HSE06 predicts that Ba$_{3}$GeO$_{5}$ [P$\bar{4}$3m] has a theoretical largest energy gap near the Fermi level of 3.877 eV and a theoretical E$_{gap}$ (HOMO-LUMO) of 3.877 eV.